First-principles data

With HSE06, we obtain for a substitutional chlorine impurity (Cl_O) in low-density (5.24 g cm⁻³) amorphous InGaZnO4 (O site originally coordinated by two Ga at 1.86 and 1.90 Å and two Zn at 2.03 and 2.27 Å) (remark: a learned potential made the glass; not checked against measurements; one site in one model; it settled at another place or with other bonds; includes a lasting rearrangement of the glass) a Fermi level, counted upwards from the conduction band minimum, at which the ion takes two electrons and parts into a neutral O vacancy and a distant ion (charge +1) of 0.53 eV.
With rev-vdW-DF2, we obtain for the band of the O-H stretch of OH bonded to Ga (2 modes per cell) on (0001) surface of GaN with three quarters of the outermost gallium atoms bonded to OH and the remainder to H2O (in-plane cell area of 1.0 nm²) (remark: the slab has an unscreened polarization field) a harmonic band position averaged over modes with intensities as weights of 3619 cm-1.
Calculations on substitutional Ni on the La site (Ni(La)) in A-type lanthanum sesquioxide (charge -1, spin 1, about C3v symmetry, nucleus: Ni with 4 O at 2.00 to 2.03 Å, part of the defect and with the most spin) with DD-PBE0 on HSE06 geometries (remark: transition-metal guests' couplings missed their lab check; the orbital term is left out, and may be large) yield a ⁶¹Ni anisotropic hyperfine interaction constant b (A∥ = a + 2b) of 1.07 MHz.
Calculations on a C atom (bonded to 3 H and C; one of 2 alike) of intact adsorbed HNEt2 on p(2×2)-O/Ir(111) (0.25 ML, fcc hollow) (coverage = 0.98/nm2) with r²SCAN ΔSCF on r²SCAN+rVV10 geometries (remark: not checked against measurements) yield a core-level C 1s binding-energy shift (relative to C bonded to 3 H and C in gaseous HNEt2, after adding the adsorbate-free surface's work function) of -0.44 eV, an initial-state part of the C 1s shift (relative to C bonded to 3 H and C in gaseous HNEt2, after adding the adsorbate-free surface's work function) of 1.39 eV and a final-state (screening) part of the C 1s shift (relative to C bonded to 3 H and C in gaseous HNEt2, after adding the adsorbate-free surface's work function) of -1.83 eV.
With PBEsol, we obtain for ordered Ca-for-W substitution (1 per 16 W sites) in wolfram (W) (Im-3m) (neutral W15Ca supercell, space group Pm-3m, uniaxial tension along [100], transverse stresses relaxed) (remark: not checked against measurements; earlier instabilities weren't tested) an ideal tensile strength σ_ideal at the first Cauchy stress maximum of 26.7 GPa, an engineering strain corresponding to the ideal tensile strength of 13.9 % and an ideal tensile strength change (σ_alloy − σ_host)/σ_host of -10.6 %.
Calculations on ClO⁻-mediated Ge–Ge bond oxidation of the Ge model cluster GeH(OH)2–GeH3 in water (1 M etchant, +3 explicit H2O, multi-step oxidation) with LC-ωPBE-D3(BJ)/SMD//B3LYP-D4 (remark: this method missed its lab check; the change with temperature is unreliable; only the oxidant's O transfer was searched, and its Cl transfer may be much faster; ωB97M-V's barriers for Ge and SiGe are far above those from measured etch rates) yield a log10 k (Eyring, per bond, k in s⁻¹, 80 °C, 1 M etchant) of -6.2.
Calculations on the band of the up-and-down vibration of H bonded to three Ru (one mode per cell) at the reacting site after the step EtSH → SEt* + H* (EtSH dissociates at a bond to H) on bare Ru(0001) (1.0 nm² cell) with PBEsol (remark: not checked against measurements; the product may have lower forms) yield an IR intensity per cell with the field normal to the surface of 0.2 km/mol.
Calculations on a N–Y defect pair (N(i)–Y(Al)) in aluminium nitride (AlN) (charge +1, spin 1, about C1 symmetry, nucleus: Y with 6 N at 2.14 to 2.64 Å, part of the defect, 2.31 Å from the atom with the most spin) with r²SCAN on HSE06 geometries (remark: the isotropic part lacks core polarization) yield a ⁸⁹Y isotropic hyperfine coupling constant of 6.22 MHz and an axial component b of the ⁸⁹Y hyperfine tensor (where A∥ = a + 2b) of -2.22 MHz.